Calculations on the [TaO(C7H4O3)(OH)2(H2O)]⁻ anion in water (distorted octahedral, singlet, ligand bound by 1 carboxyl O and 1 phenolic O; ligand, in any protonation state: salicylate) with B3LYP-D4/C-PCM with no outer waters yield a highest harmonic wavenumber of 3831 cm-1.